Computed values

compound; space group; functional; result
Ge4La2Sr3; P21/c; r²SCAN; "mean Bader basin volume (Sr) 21.8 Å³; mean Bader basin volume (La) 25.8 Å³; mean Bader basin volume (Ge) 38.3 Å³"
TaNbMo14; Cmmm; r²SCAN; "mean Bader basin volume (Ta) 15.1 Å³; mean Bader basin volume (Nb) 14.2 Å³; mean Bader basin volume (Mo) 16.1 Å³"